{"compound": "FeTaSe3", "space_group": "P21/m", "method": "r²SCAN+rVV10", "atomic volume [A^3/atom]": 21.9}